| Compound | Functional | Remark | Nb-C distance in the transition state (breaking bond) [Å] | Magnitude of the transition state's imaginary frequency (rigid slab) [cm-1] | Net Bader charge on the adsorbate in the transition state [e] | Zero-point correction to the forward barrier [eV] |
|---|---|---|---|---|---|---|
| dissociation of adsorbed Nb(CH2)(CH3)2Cl2 into adsorbed Nb(CH3)2Cl2 and CH2 on the Si-terminated NbSi2(10-12) surface | rev-vdW-DF2 | the barrier may be far too high, as the path may not begin at the reactant's lowest pose | 3.78 | 89 | -1.70 | 0.00 |